Simulation summary

## bilayer of PtSSe (Se-Pt-S from the bottom) on GaS in AbbA AbC stacking, anion positions in capital letters, lowest plane first, strained to remove the lattice mismatch
r2SCAN+rVV10 results
remark: not checked against measurements
energy relative to AbbA BcA stacking: 65.13 meV per unit cell
interlayer spacing between the facing atomic planes: 3.862 Å
electrostatic potential step (vacuum above minus below): -778.9 mV

## 4H-SiC in P63mc, F on C's site next to Ge on Si's site, 4H polytype, charge 0, spin 1/2, on the hexagonal site of Si and the quasi-cubic site of C, about C1 symmetry, nucleus: Si with 4 C at 1.86 to 1.89 Å, 3.33 Å from the atom with the most spin
HSE06 results
net spin on the atom (in its Voronoi cell): 0.020 electrons
net s spin on the atom (in its PAW sphere): 0.005 electrons
net p spin on the atom (in its PAW sphere): 0.010 electrons

## Ta2N in P-31m, No. 162, Hf replacing Ta, element-rich limits at μ_i = μ_i(pure element) or where a vacancy formation energy reaches zero, other compounds neglected
optB86b-vdW on r2SCAN geometries results
remark: not checked against measurements
solution energy (Ta-rich, Hf from bulk Hf): -0.65 eV
solution energy (N-rich, Hf from bulk Hf): -2.20 eV

## thermal ALD of Ti5Si3 on Si/Ti-terminated Ti5Si3(0001) from Ti(N(CH3)2)2Cl2, then SiCl4, then H2, doses: 10 Pa for 2 s then 100 Pa for 10 s then 100 Pa for 10 s, with 5 s purges
a mean-field microkinetic model on RPBE//rev-vdW-DF2 (worse than guessing on published processes) results
remark: this model missed its lab check; growth from the precursor alone may be false; the model has no sink for the precursor's carbon, so any that stays limits growth; some by-products' volatility is assumed; no growth of Ti5Si3; that may be false, as this functional puts deposition too far uphill
net Si growth per cycle (100 °C): 0.00 atoms/nm²
net Ti growth per cycle (100 °C): 0.00 atoms/nm²
net Si growth per cycle (200 °C): -0.022 atoms/nm²
net Ti growth per cycle (200 °C): -0.037 atoms/nm²

## aluminum-assisted abstraction MoO2Cl2* + Al* → MoO2Cl* + AlCl* on Mo(321) precovered with 5.4 Al per nm², in-plane cell area 1.11 nm²
RPBE//rev-vdW-DF2 results
remark: it may split as it lands
activation barrier from the separately adsorbed reactants: 0.37 eV

## an adatom of Zr on free-standing monolayer 2H-MoTe2
HSE06 results
remark: the same atoms are lower as another defect; such values missed their lab check
transition level above valence band (+2/+1): 0.21 eV
transition level below conduction band (+2/+1): 1.36 eV
transition level relative to the vacuum level (+2/+1): -5.01 eV
transition level above valence band (+1/0): 0.86 eV
transition level below conduction band (+1/0): 0.71 eV
transition level relative to the vacuum level (+1/0): -4.35 eV

## wurtzite ZnO in P63mc, Cu on Zn's site, net spin 2 μB at charge +1 and 1 μB at charge 0
r2SCAN + one-dimensional multiphonon theory with HSE06 coupling results
remark: from an extrapolated curve; such values missed their lab check badly, and real capture can be far faster
direct multiphonon capture cross-section at 300 K (hole capture at charge 0): 8.4e-16 cm²

## beta-Ga2O3 in C2/m, Os on Ga's site, charge +2, spin 3/2, on the Ga site with 6 O at a mean 2.00 Å, about Cs symmetry, nucleus: Os with 6 O at 1.92 to 2.00 Å, part of the defect and with the most spin
r2SCAN on HSE06 geometries results
net spin on the atom (in its Voronoi cell): 1.988 electrons

## SiO2 on Si(110), added P atom (bonded to 2 O at 1.61 to 1.62 Å and 1 Si at 2.34 Å; 1.5 Å into the amorphous SiO2 from the interface) at a Si dangling bond (backed by two O and one Si) with P in place of the Si (charge 0; 1.5 Å into the amorphous SiO2 from the interface) in a stack
PBEsol ΔSCF on HSE06 geometries results
remark: atoms' shifts narrowly missed their lab check; one small model of the interface
core-level P 2p3/2 binding energy (from the valence band maximum of Si, calibrated to one measured line): 131.19 eV

## HBr/Ru(10-10), clean surface, intact molecule, surface coverage 1.09 nm^-2
vdW-DF2 results
remark: at best metastable, as a reacted form is lower in r2SCAN+rVV10
shortest bond from adsorbate Br to surface Ru: 3.06 Å

## amorphous InGaO_x (In/Ga = 2/1), O atom (bonded to 2 In and 1 Ga; 3.75 Å from the defect) at interstitial H (charge +1; as a hydroxyl; nearest metals Ga at 2.2 Å, Ga at 2.5 Å, In at 2.7 Å, In at 2.8 Å and Ga at 2.8 Å)
r2SCAN results
remark: not checked against measurements; a learned potential made the glass; without the cell's charged background, about 0.2 eV higher per unit of positive charge; with the core hole its sign may differ
initial-state O 1s binding-energy shift (relative to its element's mean in the defect-free film): 0.30 eV
initial-state O 1s binding-energy shift (relative to the same atom without the defect): 0.16 eV

## diamond cubic Si in Fd-3m, Au on Si's site next to Sn on Si's site, charge 0, spin 1/2, about Cs symmetry, nucleus: Sn with 3 Si at 2.54 to 2.55 Å and 1 Au at 2.67 Å, part of the defect, 3.83 Å from the atom with the most spin
HSE06 results
remark: the isotropic part lacks core polarization
isotropic ¹¹⁹Sn hyperfine coupling a: 66.0 MHz
axial ¹¹⁹Sn hyperfine coupling b (A∥ = a + 2b): 11.7 MHz

## clean C54-TiSi2(001), C atom (bonded to 3 H and N; C-N 1.43 Å) of intact adsorbed W(NtBu)2(NMe2)2, θ = 0.64 nm⁻²
PBEsol ΔSCF on r2SCAN+rVV10 geometries results
remark: not checked against measurements; the thin slab distorts; the surface is metastable, as it has a lower form; partly dissociated, with a bond stretched by over 18%; a bond of the surface opens
core-level C 1s binding-energy shift (relative to C bonded to 3 H and N in gaseous W(NtBu)2(NMe2)2, after adding the adsorbate-free surface's work function): -1.46 eV

## polar orthorhombic (Pca21) ZrO2 with Mg on 3.12% of the cation sites and Nb on 6.25% of the cation sites, stress-free, one quasi-random Zr29Nb2MgO64 cell, uniform polarization reversal with oxygen crossing the cation planes, through Pbcm
r2SCAN results
remark: not checked against measurements
switching barrier: 136.3 meV per formula unit
energy of the reversed state relative to the start, with the dopants left in place: -2.0 meV per formula unit
spontaneous polarization (half the charge switched along c): 69.0 μC/cm²

## a bilayer of GaSe-type GaInS2 (S-Ga-In-S from the bottom) on SnSe2 midway between AbC AccA and AbC BaaB stacking, sites lettered from the bottom, anions in capitals, strained to a common lattice
optB86b-vdW results
remark: not checked against measurements; sensitive to the choice of valence shells
energy relative to AbC AccA stacking: 14.93 meV per unit cell
interlayer spacing between the facing atomic planes: 3.196 Å

## the reactant complex of the gas-phase ligand exchange WO2Cl2 + AlH(CH3)2 → WH(O)2Cl + Al(CH3)2Cl, singlet
r2SCAN-D4//ωB97X-D3(BJ) results
remark: not checked against measurements
enthalpy at 298 K relative to the separated reactants: -150.2 kJ/mol

## (111)-oriented polar orthorhombic ZrO2 (space group Pca2_1) between short-circuited (0001)-oriented ruthenium electrodes, 6 cation planes thick, hcp Ru strained to fit the film, abrupt single-domain model, polarization counted from cubic fluorite, with 1/2 O removed for each outermost cation at its top interface, polarized toward the top interface, planes counted from the interface that the polarization points away from
r2SCAN+rVV10 results
remark: not checked against measurements
mean cation Bader charge in cation plane 1: 2.57 e
mean cation Bader charge in cation plane 2: 2.68 e
mean cation Bader charge in cation plane 3: 2.68 e
mean cation Bader charge in cation plane 4: 2.68 e
mean cation Bader charge in cation plane 5: 2.68 e
mean cation Bader charge in cation plane 6: 2.30 e

## reaction Cu(C2H5)* → Cu* + C2H5* on Al/Cu-terminated η2-CuAl(001) (axes b < c < a)
RPBE//rev-vdW-DF2 results
activation barrier from the adsorbed reactant: 0.54 eV

## HfF4(100), reaction Hf* + 4 F* + 4 H2O(g) → Hf vacancy + Hf(OH)4(g) + 4 HF(g) at a top Hf atom (originally bonded to 6 F), 1.52 nm² cell
r2SCAN+rVV10 results
remark: this method missed its lab check on which materials etch
overall reaction energy per atom removed: 5.91 eV

## AlP (F-43m) with O on 6.25% of the P sites (1.5×10²¹ cm⁻³), periodic array of neutral dopants, at the undoped r2SCAN lattice, site symmetry 3m, no spin-orbit coupling
r2SCAN results
remark: not checked against measurements
theoretical mean energy of the majority-spin impurity band in the gap (above the valence band edge): 1.38 eV
theoretical bottom of the majority-spin impurity band in the gap (above the valence band edge): 1.02 eV
theoretical top of the majority-spin impurity band in the gap (above the valence band edge): 1.47 eV
filling of the majority-spin impurity band in the gap: 100 %
share on O of the majority-spin impurity band in the gap: 14 %
share on O's neighbors of the majority-spin impurity band in the gap: 35 %

## PdSi in Pnma, No. 62, freestanding nanowire (growth direction [100], diameter 0.97 nm), wire stoichiometry Pd14Si14, 28 atoms in the 1D unit cell
r2SCAN results
share of the bulk's bonds lost in the ideal cut (bonds of up to 2.93 Å): 24 %
share of undercoordinated atoms in the ideal cut: 71 %

## clean α-Al2O3(0001), Cl atom (in Cl2OW; bonded to W, and to Al of the surface) of reacted WOCl4 (split into Cl2OW (on Al and O) and 2 × Cl (on Al)), θ = 0.73 nm⁻²
PBEsol ΔSCF on r2SCAN+rVV10 geometries results
remark: not checked against measurements; other products may be lower
core-level Cl 2p3/2 binding-energy shift (relative to Cl bonded to W in gaseous WOCl4): -1.02 eV

## C at the Mo(110)/β-Si3N4(0001) coincidence interface, interfacial solute density of one atom per 1.05 nm², 15:2 surface cells in coincidence at 19.5°, Si3N4 side strained by 3.6% and 1.5%
PBEsol results
remark: the same calculation in r2SCAN missed its lab check; an idealized interface, with no sites tried inside the Si3N4; a lower structure may exist; the fracture surfaces are metastable; the parted face has a broken bond, near which the guest sits; includes a transfer of charge that parted faces wouldn't have
Rice-Wang change in the work of separation per solute atom (negative if embrittling) (solute on the Si3N4 fracture surface): 0.71 eV

## gaseous Sb(SiMe3)Cl2, name: dichloro(trimethylsilyl)antimony
ωB97M-V//ωB97X-D3(BJ) results
Sb 5p share of the orbital emptied by vertical ionization: 47 %
Cl 3p share of the orbital emptied by vertical ionization: 19 %
Si 3p share of the orbital emptied by vertical ionization: 14 %
C 2p share of the orbital emptied by vertical ionization: 7 %
Sb 5s share of the orbital emptied by vertical ionization: 5 %
root-mean-square radius of the orbital emptied by vertical ionization: 2.2 Å